DFT results

Compound & Symmetry & Case & Functional & Remark & Surface energy per unit area [J m⁻²] \\
\hline
cubic Ac2AgIn (110) & Fm-3m & - & r2SCAN+rVV10 & - & 0.86 \\
tetragonal ScPd5As (112) & P4/mmm & - & DFT-r2SCAN & - & 1.40 \\
hexagonal Ti5Pt3 (11-20) & P6_3/mcm & - & DFT-r2SCAN & - & 2.16 \\
NiPtO3 & R-3 & (0001) surface & r2SCAN+U & - & 0.89 \\
monoclinic Ca3Sc4O8 (110) & C2/m & - & DFT-r2SCAN & - & 1.19 \\
trigonal SrAl2Ge2 (01-12) & P-3m1 & - & r2SCAN+rVV10 & - & 0.94 \\
tetragonal LiCu2AlS4 (112) & I-4 & - & DFT-r2SCAN & - & 0.48 \\
Cs2Hf3O6(O2) & Immm & (100) surface & DFT-r2SCAN & - & 0.00 \\
monoclinic Zn9Ga4Te11 (310) & Cm & - & DFT-r2SCAN & - & 0.31 \\
rhombohedral AgNbO3 (11-20) & R3c & - & DFT-r2SCAN & - & 0.78 \\
trigonal Mg6Cd2SeS7 (01-11) & P3m1 & - & DFT-r2SCAN & may be polar & 0.65 \\
orthorhombic GeO2 (010) & Pmn2_1 & - & DFT-r2SCAN & - & 0.90 \\
monoclinic Li2Ag4Te3 (111) & P2/c & - & r2SCAN+D4 & - & 0.31 \\
cubic Pd6HfO8 (111) & Fm-3m & - & DFT-r2SCAN & may be polar & 1.21 \\
hexagonal MgAlB4 (11-24) & P6/mmm & - & DFT-r2SCAN & - & 2.10 \\
trigonal LiLa3Y3Al3Se14 (2-1-11) & P3 & - & r2SCAN+rVV10 & - & 0.72 \\
tetragonal Nb3Ge (130) & P4_2/n & - & DFT-r2SCAN & - & 2.20 \\
rhombohedral Li4BaSe3 (10-17) & R-3m & - & r2SCAN+rVV10 & - & 0.46 \\
tetragonal BaCu3AuTe2 (001) & P4/nmm & - & DFT-PBEsol & - & 0.50 \\
monoclinic Pd5Au2O8 (100) & P2_1/c & - & DFT-PBEsol & - & 1.05 \\
trigonal CuRhTe2 (10-10) & P-3m1 & - & DFT-r2SCAN & - & 0.60 \\
orthorhombic Pd3Zn2 (010) & Cmmm & - & DFT-r2SCAN & - & 1.46 \\
CdSbAs & I212121 & (110) surface & DFT-r2SCAN & - & 0.43 \\
tetragonal CaRhIr (001) & P4_122 & - & DFT-r2SCAN & - & 1.76 \\